Computed values

formula & space group & method & remark & result \\
\hline
RbC6HO4Cl2·2H2O & P21/c & r2SCAN+rVV10 & - & hydrostatic pressure coefficient of the energy gap -47.8 meV/GPa; calculated ∂E_g/∂(ln V) 0.92 eV; calculated direct band gap deformation potential ∂E_g,dir/∂ln V 0.93 eV; K 19.3 GPa \\
PuK3Sb2Se6 & C2/m & r2SCAN+rVV10 & - & mean Bader atomic volume of potassium 21.5 Å^3; mean Bader atomic volume of plutonium 22.0 Å^3; mean Bader atomic volume of antimony 22.5 Å^3; mean Bader atomic volume of selenium 36.7 Å^3 \\
Cu2NiMg3 & Cmmm & r2SCAN & - & interband contribution to ε_2 at 3 eV 6.2; interband contribution to ε_2 at 5 eV 3.9 \\
Pd3Li4KF12 & Im-3 & HSE06 & - & calculated single-spin-channel band gap 4.07 eV \\
LaSeO4F & C2/m & r2SCAN & - & bulk modulus divided by modulus of rigidity 3.40; longitudinal wave velocity 4.31 km s⁻¹; shear sound velocity 1.98 km s⁻¹; v_m 2.23 km s⁻¹; Θ_D 258 K; κ_ph,min 0.69 W/m-K \\
tantalum(IV) chloride & C2/m & r2SCAN+rVV10 & - & mean Bader atomic volume of tantalum 11.9 Å^3; mean Bader atomic volume of chlorine 27.3 Å^3 \\
FeTl2Cl3F & Immm & r2SCAN+U+rVV10 & - & total magnetic moment per atom 0.00 μB per atom \\
Pd7V3 & C2/m & r2SCAN & metallic, and in good metals electrons carry most of the heat & bulk modulus divided by modulus of rigidity 2.25; longitudinal wave velocity 5.23 km s⁻¹; shear sound velocity 2.76 km s⁻¹; v_m 3.09 km s⁻¹; Θ_D 376 K; κ_ph,min 1.0 W/m-K \\
PdFe2RbCl8 & C2/m & r2SCAN+U+rVV10 & - & energy separation to the next valence band of the same spin 0.41 eV \\
Ti10BBi6 & P-31m & r2SCAN & - & zz component of the B electric-field-gradient tensor in its principal axis system -0.21 ×10²¹ V/m²; asymmetry parameter η of the B EFG tensor 0.00; B quadrupolar coupling constant C_Q (absolute value) 0.211 MHz; B NQR frequency ν_NQR (highest line) 0.105 MHz; zz component of the Bi electric-field-gradient tensor in its principal axis system -32.6 ×10²¹ V/m²; asymmetry parameter η of the Bi EFG tensor 0.82 \\
B-ditantalum pentoxide & C2/c & r2SCAN & - & 5d-projected electron count per Ta site in the occupied bands 2.3; Ta 5d-band center vs. VBM (occupied states) -3.71 eV; 2p-projected electron count per O site in the occupied bands 4.9; O 2p-band center vs. VBM (occupied states) -2.45 eV \\
MnZrB4 & Pbam & r2SCAN & - & d ln μ/d ln V of the magnetic moment μ 3.65; K 225 GPa \\
CrNa4O4 & P-1 & r2SCAN+U & - & CBM effective mass 1.50 m_0 \\
InRbO2 & R-3m & r2SCAN shifted to the HSE06 gap & - & long-wavelength refractive index 1.90; electronic part of the relative permittivity (ε_el) 3.60; refractive index at 589 nm 1.94; optical anisotropy Δn in the long-wavelength limit 0.069; optical birefringence at 589 nm 0.075; reciprocal dispersive power 30 \\
V6FeGe & Pm-3 & r2SCAN & - & stiffness matrix element C11 340 GPa; stiffness matrix element C12 109 GPa; stiffness matrix element C44 83.0 GPa \\
C11H8N2OPbS & P-1 & r2SCAN+rVV10 & - & mean Bader atomic volume of nitrogen 17.0 Å^3; mean Bader atomic volume of hydrogen 6.5 Å^3; mean Bader atomic volume of lead 25.9 Å^3; mean Bader atomic volume of carbon 9.9 Å^3; mean Bader atomic volume of oxygen 14.7 Å^3; mean Bader atomic volume of sulfur 31.5 Å^3 \\
Al2AuRh & P4/mmm & r2SCAN & - & formation energy per atom -0.71 eV per atom \\
Ga2AgBa & R-3m & r2SCAN & - & formation energy per atom -0.35 eV per atom \\
GaGeF5 & Immm & r2SCAN & - & hydrostatic pressure coefficient of the energy gap -54.4 meV/GPa; calculated ∂E_g/∂(ln V) 4.58 eV; calculated direct band gap deformation potential ∂E_g,dir/∂ln V 1.71 eV; K 84.3 GPa \\
SnAu2Ba & R-3m & r2SCAN & - & hyperbolic spectral bandwidth Δ(ħω) 0.29 eV; average interband ε₂ between 800 and 2500 nm 27 \\
AuFr5O2Te & P4/mmm & r2SCAN+rVV10 & - & 5d-projected electron count per Au site in the occupied bands 9.4; Au 5d-band center vs. VBM (occupied states) -3.61 eV; 2p-projected electron count per O site in the occupied bands 5.3; O 2p-band center vs. VBM (occupied states) -1.87 eV; 5s-projected electron count per Te site in the occupied bands 1.9; Te 5s-band center vs. VBM (occupied states) -9.88 eV \\
FrAmS2O8 & P-1 & r2SCAN & - & mean Bader atomic volume of francium 41.7 Å^3; mean Bader atomic volume of americium 18.7 Å^3; mean Bader atomic volume of sulfur 3.6 Å^3; mean Bader atomic volume of oxygen 17.9 Å^3 \\
MnLaBaTe4 & P21/m & r2SCAN+rVV10 & - & hydrostatic pressure coefficient of the energy gap -20.0 meV/GPa; calculated ∂E_g/∂(ln V) 0.70 eV; calculated direct band gap deformation potential ∂E_g,dir/∂ln V 0.78 eV; d ln μ/d ln V of the magnetic moment μ 0.14; K 35.2 GPa \\
Fe4VHf & F-43m & r2SCAN & - & modulus of the Hf atomic spin moment with SO coupling 0.42 μB; modulus of the V atomic spin moment with SO coupling 2.24 μB; modulus of the Fe atomic spin moment with SO coupling 2.45 μB; total spin moment (SOC included) 6.15 μB per formula unit \\